Calculated properties

DFT (r2SCAN) predicts that Sr8ScAl3Ru4O24 (space group #221) has a largest site-resolved magnetic moment of 1.50 Bohr magnetons, a magnetic polarization J of 0.00 T and an energy gain of the FM state over the most stable alternative spin configuration of -82 meV per magnetic atom.

DFT (r2SCAN) gives Ba2Co5P4 (space group #12) a shear elastic modulus of 55 GPa and a Young modulus of 137 GPa.